DFT results

| Crystal | Space group | System | Method | Remark | Result |
|---|---|---|---|---|---|
| 2H-cuprous aluminate | - | - | r2SCAN | - | lowest optical phonon at the zone centre (negative if imaginary) 76.73 cm⁻¹ |
| tetragonal Ba₂TaHfO₆ | No. 123 | - | MACE-MPA-0 (machine-learned potential) | - | lowest optical phonon at the zone centre (negative if imaginary) 79.35 cm⁻¹ |
| B1 silicon carbide | - | +1% biaxial strain in the (001) plane | PET-MAD-S 1.6 (machine-learned potential) | - | lowest optical phonon at the zone centre (negative if imaginary) 342.1 cm⁻¹ |
| RuOCl₂ | - | 2D sheet, -1% biaxial strain in its plane | PBE | - | lowest optical phonon at the zone centre (negative if imaginary) 131.9 cm⁻¹ |
| monoclinic CoPdGeSi | No. 6 | - | PET-OMat-S (machine-learned potential) | - | lowest optical phonon at the zone centre (negative if imaginary) 96.68 cm⁻¹ |
| rhombohedral WNbCSi | No. 160 | - | SevenNet-l3i5 (machine-learned potential) | - | lowest optical phonon at the zone centre (negative if imaginary) 129.6 cm⁻¹ |
| rhombohedral Na₂NiO₆ | No. 148 | - | PET-OMat-S (machine-learned potential) | doubtful: it relaxed to a cell whose proportions differ from the given one's by over 8% | lowest optical phonon at the zone centre (negative if imaginary) 63.37 cm⁻¹ |
| anti-Ruddlesden–Popper Ca₄As₂O | No. 139 | - | PBEsol | - | lowest optical phonon at the zone centre (negative if imaginary) 103.8 cm⁻¹ |
| tetragonal NiMn₂Zn | No. 123 | - | PBEsol | - | lowest optical phonon at the zone centre (negative if imaginary) 58.23 cm⁻¹ |
| cubic antimony(III) fluoride | No. 221 | - | PBE | - | lowest optical phonon at the zone centre (negative if imaginary) -252.0 cm⁻¹ |
| cubic perovskite potassium magnesium trifluoride | No. 221 | +1% biaxial strain in the (110) plane, other dimensions held | SevenNet-l3i5+D3(BJ) (machine-learned potential) | - | lowest optical phonon at the zone centre (negative if imaginary) 138.9 cm⁻¹ |
| trigonal zirconium(IV) sulfide | No. 164 | - | PBE+D3(BJ) | - | lowest optical phonon at the zone centre (negative if imaginary) 155.1 cm⁻¹ |
| orthorhombic TiHf₂O₆ | No. 21 | - | PBEsol | - | lowest optical phonon at the zone centre (negative if imaginary) 12.85 cm⁻¹ |
| cubic SrHfO3 | Pm-3m | - | PBEsol | - | lowest optical phonon at the zone centre (negative if imaginary) -33.17 cm⁻¹; mean electronic relative permittivity 4.431; long-wavelength refractive index (mean over directions) 2.105; birefringence (extraordinary less ordinary index) 0.000 |
| tetragonal TiCrC₂ | No. 123 | - | LDA | doubtful | lowest optical phonon at the zone centre (negative if imaginary) 260.0 cm⁻¹ |
| CuBiSCl2 | Cmcm | - | MACE-MPA-0 (machine-learned potential) | - | lowest optical phonon at the zone centre (negative if imaginary) -45.23 cm⁻¹ |
| α-titanium nitride bromide | No. 59 | +1.5% biaxial strain in the (001) plane | r2SCAN+rVV10 | - | lowest optical phonon at the zone centre (negative if imaginary) 73.77 cm⁻¹ |
| tetragonal rubidium triiodide | No. 139 | - | PET-MAD-S 1.6 (machine-learned potential) | - | lowest optical phonon at the zone centre (negative if imaginary) -37.54 cm⁻¹ |
| CdZnTe2 | R3m | - | PBE | - | lowest optical phonon at the zone centre (negative if imaginary) 32.83 cm⁻¹ |
| tetragonal BaYAs | No. 139 | - | SevenNet-l3i5 (machine-learned potential) | - | lowest optical phonon at the zone centre (negative if imaginary) -42.01 cm⁻¹ |
| trigonal Zn₂HgS₃ | No. 156 | - | MACE-MPA-0 (machine-learned potential) | - | lowest optical phonon at the zone centre (negative if imaginary) 20.85 cm⁻¹ |
| rock-salt vanadium monocarbide | - | -1% biaxial strain in the (001) plane | PBEsol | - | lowest optical phonon at the zone centre (negative if imaginary) 560.0 cm⁻¹ |
| MgZn4S5 | I-4m2 | - | PET-MAD-S 1.6 (machine-learned potential) | - | lowest optical phonon at the zone centre (negative if imaginary) 64.66 cm⁻¹ |
| trigonal Ce₂ZrS₆ | No. 164 | - | PBEsol | - | lowest optical phonon at the zone centre (negative if imaginary) 46.71 cm⁻¹ |